Crystal; Space group; Theory; Calculated band gap [eV]
Hg3ZnTe4; R3m, no. 160; HSE12; 0.6